{"compound": "SnSi5", "space_group": "P21/m", "system": "+2% biaxial strain parallel to (001), zero out-of-plane strain", "method": "r²SCAN+rVV10", "direction-averaged hole mass mh (harmonic mean) [mₑ]": 0.233, "energy difference ΔE with respect to the unstrained lattice [meV atom⁻¹]": 11.56, "direction-averaged in-plane stress σip (positive for tension) [GPa]": 3.962}